compound	symmetry	functional	result
orthorhombic Ba6 Ir5 O16	Cmce, orthorhombic	DFT (r2SCAN)	average Bader volume of Ba 23.0 Å^3; average Bader volume of Ir 11.8 Å^3; average Bader volume of O 12.8 Å^3
monoclinic F9 H3 Sn1	Cc, monoclinic	r2SCAN+rVV10	average Bader volume of Sn 9.3 Å^3; average Bader volume of H 0.9 Å^3; average Bader volume of F 14.8 Å^3